Computed values

ZrSiC2 (P3m1, trigonal) (-0.75% biaxial strain in the (0001) plane) was studied in PBEsol (remark: doubtful: the gap is so narrow that the bands may be inverted), where its average electron effective mass equals 0.28 m₀. SrZnSi2O6 (R-3, rhombohedral) was studied in HSE06, where its average electron effective mass equals 0.53 m₀.